First-principles data

compound & system & functional & result \\
\hline
third intermediate in the aqueous cleavage of the Ge-N bond of GeF3-NH2 (a cluster model of the oxidised surface of a nitride of Ge) by water & 3 further explicit waters, in pure water, associative path; at this point: adduct & ωB97M-V/SMD//B3LYP-D4 & WBI of the Ge–N bond to the leaving group 0.58; IAO atomic charge at the Ge centre 1.85 e; IAO charge on the leaving N -0.76 e; Wiberg bond index (WBI) for the new Ge-O bond 0.83 \\
first transition state in the aqueous cleavage of the Ge-N bond of GeF3-NHGe(OH)3 (a cluster model of the oxidised surface of a nitride of Ge) by F⁻ & 3 further explicit waters, etchant at 1 mol/L, associative path; at this point: Ge-F forms & ωB97M-V/SMD//B3LYP-D4 & WBI of the Ge–N bond to the leaving group 0.94; IAO atomic charge at the Ge centre 1.92 e; IAO charge on the leaving N -1.10 e \\
first intermediate in the aqueous cleavage of the Ge-N bond of GeF3-NH2 (a cluster model of the oxidised surface of a nitride of Ge) by H3PO4 & 3 further explicit waters, etchant at 1 mol/L, associative path; at this point: adduct & ωB97M-V/SMD//B3LYP-D4 & WBI of the Ge–N bond to the leaving group 0.54; IAO atomic charge at the Ge centre 1.89 e; IAO charge on the leaving N -0.75 e; Wiberg bond index (WBI) for the new Ge-O bond 0.66 \\